DFT results

Formula & System & Functional & Remark & ¹⁴N Fermi contact hyperfine constant [MHz] & ¹⁴N anisotropic hyperfine constant b (A∥ = a + 2b) [MHz] \\
\hline
wurtzite aluminum nitride & oxygen–lithium defect pair (O_N–Li_Al), charge 0, spin 1/2, about Cs symmetry, nucleus: N with 3 Al at 1.89 Å and 1 Li at 2.35 Å, with the most spin & r2SCAN on HSE06 geometries & in a test radical the isotropic part was over 25% off the all-electron value & 39.6 & 31.8 \\